Simulation summary

compound, system, functional, result
exchange reaction InCl3(g) + BBr3(g) → InBrCl2(g) + BBr2Cl(g), -, ωB97X-D3(BJ), "molar entropy of the transition structure for elementary step 1 of 2 on the singlet PES relative to the separated reactants (298 K, 1 bar) -163.4 J/(mol K); zero-point energy contribution to the transition-state enthalpy relative to the separated reactants (singlet pathway, step 1 of 2) 0.6 kJ/mol"
the gas-phase ligand exchange Pt(CH3)2(cod) + GeH4 → PtH(CH3)(cod) + GeH3CH3, "cod: 1,5-cyclooctadiene", ωB97X-D3(BJ), "molar entropy of the transition structure for elementary step 1 of 2 on the singlet PES relative to the separated reactants (298 K, 1 bar) -167.9 J/(mol K); zero-point energy contribution to the transition-state enthalpy relative to the separated reactants (singlet pathway, step 1 of 2) 9.8 kJ/mol"
reaction of Pt(CH3)2(CO)2 with Si2H6 to form Pt(SiH3)(CH3)(CO)2 and SiH3CH3 in the gas phase, -, ωB97X-D3(BJ), "molar entropy of the transition structure for elementary step 1 of 2 on the singlet PES relative to the separated reactants (298 K, 1 bar) -180.4 J/(mol K); zero-point energy contribution to the transition-state enthalpy relative to the separated reactants (singlet pathway, step 1 of 2) 8.7 kJ/mol"
the gas-phase ligand exchange Ru(CH2CHCH2)2(cod) + AlCl3 → Ru(CH2CHCH2)(cod)Cl + Al(CH2CHCH2)Cl2, "cod: 1,5-cyclooctadiene", ωB97X-D3(BJ), "molar entropy of the transition structure for elementary step 1 of 2 on the singlet PES relative to the separated reactants (298 K, 1 bar) -171.1 J/(mol K); zero-point energy contribution to the transition-state enthalpy relative to the separated reactants (singlet pathway, step 1 of 2) 0.8 kJ/mol"
PtF6 + CH3OH → Pt(CH3O)F5 + HF (gas-phase protonolysis), -, ωB97X-D3(BJ), "relative entropy of the step-2-of-2 transition state with respect to the separated reactants at 298 K and 1 bar, triplet pathway -117.4 J/(mol K); ΔZPE‡ of step 2 of 2, triplet, vs. separated reactants -8.3 kJ/mol"
gas-phase protolysis Pt(CH3)2CpI + HI → Pt(CH3)CpI2 + CH4, -, ωB97X-D3(BJ), "molar entropy of the transition structure for elementary step 1 of 2 on the singlet PES relative to the separated reactants (298 K, 1 bar) -150.0 J/(mol K); zero-point energy contribution to the transition-state enthalpy relative to the separated reactants (singlet pathway, step 1 of 2) 1.1 kJ/mol"
gas-phase reaction Ru(C2H5)Cp(CO)2 + SiH3OH → Ru(OSiH3)Cp(CO)2 + C2H6, "second reactant: a molecular model of a lone silanol, in its smallest model; surface modeled: silica", ωB97X-D3(BJ), "molar entropy of the transition structure for elementary step 2 of 2 on the singlet PES relative to the separated reactants (298 K, 1 bar) -155.5 J/(mol K); zero-point energy contribution to the transition-state enthalpy relative to the separated reactants (singlet pathway, step 2 of 2) 3.4 kJ/mol"
Rh(NH2)2Cl + NH3 → Rh(NH2)3 + HCl (gas-phase protonolysis), -, ωB97X-D3(BJ), "ΔS‡ (298 K, 1 bar, singlet path, relative to separated reactants) -146.2 J/(mol K); zero-point energy correction to the transition-state enthalpy relative to separated reactants, singlet pathway 0.1 kJ/mol"